Simulation summary

on Cu(111), the step BHOC(CH₃)(CHC(CH₃)(O))(a) → acac(a) + BH(a), acac: acetylacetonate
functional: optB88-vdW//rev-vdW-DF2
remark: not checked against measurements
reaction energy (each species adsorbed separately): 0.77 eV